ZnO (wurtzite), Mg content 66.7% of cation sites, zero external stress, random alloy modelled by one Mg₃₂Zn₁₆O₄₈ SQS; HSE06 hybrid DFT (remark: not checked against measurements); ε⊥(0) relative to c at fixed strain 6.13; κ33 (static, fixed strain) 7.29
wurtzite AlN with Sc on 25% of the cation sites, stress-free, one quasi-random Al36Sc12N48 cell; r2SCAN+rVV10; ε⊥(0) relative to c at fixed strain 9.03; κ33 (static, fixed strain) 11.97
wurtzite Al₀.₆₇Sc₀.₃₃N in which Ti replaces 8.33% of the cations and C replaces 8.33% of the anions, zero external stress, random alloy modelled by one Al₂₈Sc₁₆Ti₄C₄N₄₄ SQS; DFT-LDA; ε⊥(0) relative to c at fixed strain 11.01; κ33 (static, fixed strain) 16.95
Al₀.₈₃Sc₀.₁₇N (wurtzite), In content 12.5% of cation sites, zero external stress, random alloy modelled by one Al₃₄Sc₈In₆N₄₈ SQS; HSE06 hybrid DFT; ε⊥(0) relative to c at fixed strain 8.91; κ33 (static, fixed strain) 11.08
wurtzite AlN with La on 4.17% of the cation sites, stress-free, one quasi-random Al46La2N48 cell; DFT-LDA; ε⊥(0) relative to c at fixed strain 8.99; κ33 (static, fixed strain) 10.77
wurtzite GaN with Mg on 8.33% of the cation sites and Hf on 8.33% of the cation sites, stress-free, one quasi-random Ga40Mg4Hf4N48 cell; HSE06 hybrid DFT (remark: not checked against measurements); ε⊥(0) relative to c at fixed strain 9.60; κ33 (static, fixed strain) 11.72
GaN (wurtzite), Gd content 33.3% of cation sites, film orientation (0001), -3% biaxial strain, Ga₃₂Gd₁₆N₄₈ simulation cell, one quasi-random structure; r2SCAN meta-GGA (remark: not checked against measurements); ε⊥(0) relative to c at fixed strain 12.11; κ33 (static, fixed strain) 13.72
(Mg, Ta)-codoped w-AlN with Mg on 25% and Ta on 12.5% of cation sites, film orientation (0001), -2% biaxial strain, Al₃₀Mg₁₂Ta₆N₄₈ simulation cell, one quasi-random structure; r2SCAN meta-GGA (remark: not checked against measurements); ε⊥(0) relative to c at fixed strain 8.67; κ33 (static, fixed strain) 10.54
wurtzite GaN with La on 33.3% of the cation sites, stress-free, one quasi-random Ga32La16N48 cell; r2SCAN+rVV10 (remark: not checked against measurements); ε⊥(0) relative to c at fixed strain 17.58; κ33 (static, fixed strain) 19.72
ZnS in the wurtzite structure, relaxed lattice, no epitaxial constraint; r2SCAN meta-GGA (remark: not checked against measurements); ε⊥(0) relative to c at fixed strain 8.24; κ33 (static, fixed strain) 8.76; ε∞,⊥ 5.35; extraordinary component of the high-frequency dielectric tensor, E ∥ c 5.46
wurtzite Zn₀.₆₇Mg₀.₃₃O with substitutional Na on 4.17% of cations, charge-compensated by O vacancies on 2.08% of the O sublattice, zero external stress, random alloy modelled by one Zn₃₀Mg₁₆Na₂O₄₇ SQS; DFT (PBEsol) (remark: not checked against measurements); ε⊥(0) relative to c at fixed strain 7.80; κ33 (static, fixed strain) 9.17
(Ca, Si)-codoped w-GaN with Ca on 16.7% and Si on 16.7% of cation sites, zero external stress, random alloy modelled by one Ga₃₂Ca₈Si₈N₄₈ SQS; DFT-LDA (remark: not checked against measurements); ε⊥(0) relative to c at fixed strain 10.90; κ33 (static, fixed strain) 12.01
Al₀.₆₇Sc₀.₃₃N (wurtzite), La content 2.08% of cation sites, zero external stress, random alloy modelled by one Al₃₁Sc₁₆LaN₄₈ SQS; r2SCAN meta-GGA; ε⊥(0) relative to c at fixed strain 9.95; κ33 (static, fixed strain) 13.63
wurtzite AlN with Ca on 8.33% of the cation sites and Si on 8.33% of the cation sites, (0001) film at +3% biaxial strain, one quasi-random Al40Ca4Si4N48 cell; DFT (PBEsol) (remark: not checked against measurements); ε⊥(0) relative to c at fixed strain 9.66; κ33 (static, fixed strain) 11.30
(Mg, Ti)-codoped w-AlN with Mg on 16.7% and Ti on 16.7% of cation sites, film orientation (0001), -2% biaxial strain, Al₃₂Mg₈Ti₈N₄₈ simulation cell, one quasi-random structure; r2SCAN meta-GGA (remark: not checked against measurements); ε⊥(0) relative to c at fixed strain 9.10; κ33 (static, fixed strain) 10.92
GaN (wurtzite), Sc content 25% of cation sites, film orientation (0001), -2% biaxial strain, Ga₃₆Sc₁₂N₄₈ simulation cell, one quasi-random structure; DFT (PBEsol) (remark: not checked against measurements); ε⊥(0) relative to c at fixed strain 10.62; κ33 (static, fixed strain) 12.30
AlN (wurtzite), Nd content 4.17% of cation sites, zero external stress, random alloy modelled by one Al₄₆Nd₂N₄₈ SQS; DFT-LDA; ε⊥(0) relative to c at fixed strain 8.68; κ33 (static, fixed strain) 10.28
wurtzite GaN with Zn on 4.17% of the cation sites and Hf on 4.17% of the cation sites, stress-free, one quasi-random Ga44Zn2Hf2N48 cell; DFT (PBEsol) (remark: not checked against measurements); ε⊥(0) relative to c at fixed strain 10.39; κ33 (static, fixed strain) 11.69
(Ca, Hf)-codoped w-GaN with Ca on 4.17% and Hf on 4.17% of cation sites, zero external stress, random alloy modelled by one Ga₄₄Ca₂Hf₂N₄₈ SQS; DFT-LDA (remark: not checked against measurements); ε⊥(0) relative to c at fixed strain 10.07; κ33 (static, fixed strain) 11.43
wurtzite AlN with In on 8.33% of the cation sites, with the dopants filling whole columns along c, stress-free, Al44In4N48 cell; r2SCAN+rVV10; ε⊥(0) relative to c at fixed strain 8.08; κ33 (static, fixed strain) 9.48
(Mg, Si)-codoped w-AlN with Mg on 12.5% and Si on 12.5% of cation sites, zero external stress, random alloy modelled by one Al₃₆Mg₆Si₆N₄₈ SQS; HSE06 hybrid DFT; ε⊥(0) relative to c at fixed strain 8.02; κ33 (static, fixed strain) 9.36
(Li, Zr)-codoped w-GaN with Li on 4.17% and Zr on 8.33% of cation sites, zero external stress, random alloy modelled by one Ga₄₂Zr₄Li₂N₄₈ SQS; r2SCAN+rVV10 (remark: not checked against measurements); ε⊥(0) relative to c at fixed strain 10.25; κ33 (static, fixed strain) 11.89
wurtzite Al₀.₆₇Sc₀.₃₃N doped with Hf (18.8% of cation sites), charge-compensated by cation vacancies (6.25% of cation sites), zero external stress, random alloy modelled by one Al₂₀Sc₁₆Hf₉N₄₈ SQS; r2SCAN meta-GGA; ε⊥(0) relative to c at fixed strain 10.80; κ33 (static, fixed strain) 27.95
GaN (wurtzite), Y content 8.33% of cation sites, film orientation (0001), +1% biaxial strain, Ga₄₄Y₄N₄₈ simulation cell, one quasi-random structure; r2SCAN+rVV10 (remark: not checked against measurements); ε⊥(0) relative to c at fixed strain 10.41; κ33 (static, fixed strain) 11.82
Al₀.₆₇Sc₀.₃₃N (wurtzite), In content 16.7% of cation sites, zero external stress, random alloy modelled by one Al₂₄Sc₁₆In₈N₄₈ SQS; DFT (PBEsol); ε⊥(0) relative to c at fixed strain 10.54; κ33 (static, fixed strain) 14.02
wurtzite Al₀.₇₅Sc₀.₂₅N with substitutional Be on 18.8% of cations, charge-compensated by N vacancies on 6.25% of the N sublattice, zero external stress, random alloy modelled by one Al₂₇Sc₁₂Be₉N₄₅ SQS; DFT (PBEsol); ε⊥(0) relative to c at fixed strain 9.97; κ33 (static, fixed strain) 15.28
ZnO (wurtzite), Mg content 25% of cation sites, zero external stress, random alloy modelled by one Zn₃₆Mg₁₂O₄₈ SQS; r2SCAN+rVV10 (remark: not checked against measurements); ε⊥(0) relative to c at fixed strain 7.57; κ33 (static, fixed strain) 8.50
ZnO (wurtzite), Mg content 33.3% of cation sites, film orientation (0001), +1% biaxial strain, Zn₃₂Mg₁₆O₄₈ simulation cell, one quasi-random structure; r2SCAN+rVV10 (remark: not checked against measurements); ε⊥(0) relative to c at fixed strain 7.39; κ33 (static, fixed strain) 8.54
wurtzite AlN doped with Zr (6.25% of cation sites), charge-compensated by cation vacancies (2.08% of cation sites), film orientation (0001), +2% biaxial strain, Al₄₄Zr₃N₄₈ simulation cell, one quasi-random structure; DFT (PBEsol) (remark: not checked against measurements); ε⊥(0) relative to c at fixed strain 9.22; κ33 (static, fixed strain) 13.15
wurtzite AlN with Mg on 4.17% of the cation sites and Zr on 4.17% of the cation sites, stress-free, one quasi-random Al44Mg2Zr2N48 cell; DFT-LDA; ε⊥(0) relative to c at fixed strain 8.45; κ33 (static, fixed strain) 10.41
GaN (wurtzite), B content 4.17% of cation sites, film orientation (0001), +1% biaxial strain, Ga₄₆B₂N₄₈ simulation cell, one quasi-random structure; r2SCAN meta-GGA (remark: not checked against measurements); ε⊥(0) relative to c at fixed strain 10.09; κ33 (static, fixed strain) 10.83
wurtzite GaN, (0001) film at -2% biaxial strain; DFT (PBEsol) (remark: not checked against measurements); ε⊥(0) relative to c at fixed strain 9.58; κ33 (static, fixed strain) 10.91